Calculated properties

cubic boron phosphide, +2.25% (001) biaxial strain / GGA-PBE / lowest ω_opt(Γ) (< 0 if imaginary) 769.1 cm^-1 / mean electronic dielectric constant ε∞ 9.205 [experimental value: unstrained BP (zincblende, F-43m): electronic permittivity = 8.6]
GeSi2Sn in R3m, no. 160 / GGA-PBE / lowest ω_opt(Γ) (< 0 if imaginary) 73.57 cm^-1
B3InSb4 in P-43m, no. 215 / GGA-PBEsol / lowest ω_opt(Γ) (< 0 if imaginary) 66.86 cm^-1
N5Nb3Ta2 in P-6m2, no. 187 / r²SCAN / lowest ω_opt(Γ) (< 0 if imaginary) 91.61 cm^-1
AlAs5In4 in R3m, no. 160 / GGA-PBEsol / lowest ω_opt(Γ) (< 0 if imaginary) 31.32 cm^-1
GeSi in P6_3mc, no. 186, -3% (0001) biaxial strain / GFN1-xTB (tight binding) / lowest ω_opt(Γ) (< 0 if imaginary) 43.93 cm^-1
Mg2O3Zn in P-3m1, no. 164, +1% (11-20) biaxial strain, out-of-plane dimension fixed / GGA-PBEsol / lowest ω_opt(Γ) (< 0 if imaginary) 130.0 cm^-1 / mean electronic dielectric constant ε∞ 3.759
Sc2CoSiP4 in P-6m2 / PET-OMat-S (machine-learned potential) / lowest ω_opt(Γ) (< 0 if imaginary) -152.1 cm^-1
AsAuCu2S4 in P-42m, no. 111 / PET-OMat-S (machine-learned potential) / lowest ω_opt(Γ) (< 0 if imaginary) 30.93 cm^-1
KLaO6Ti2 in P4/mmm, no. 123 / GGA-PBE / lowest ω_opt(Γ) (< 0 if imaginary) -112.6 cm^-1 / mean electronic dielectric constant ε∞ 6.435
HfO8Ru2Ti in P4mm, no. 99 / SevenNet-l3i5 (machine-learned potential) / lowest ω_opt(Γ) (< 0 if imaginary) -195.8 cm^-1
BaCaO6Ti2 in Pm, no. 6 / SevenNet-l3i5 (machine-learned potential) (remark: doubtful) / lowest ω_opt(Γ) (< 0 if imaginary) -59.07 cm^-1
CsAlSTe in Pmm2 / GGA-PBE / lowest ω_opt(Γ) (< 0 if imaginary) 35.17 cm^-1
NbS2, sheet / GGA-PBEsol / lowest ω_opt(Γ) (< 0 if imaginary) 215.9 cm^-1
Hg2SSe in Cm / Stillinger-Weber (force field) / lowest ω_opt(Γ) (< 0 if imaginary) 46.15 cm^-1
zirconium mononitride in P6_3/mmc, no. 194 / GGA-PBE / lowest ω_opt(Γ) (< 0 if imaginary) 180.1 cm^-1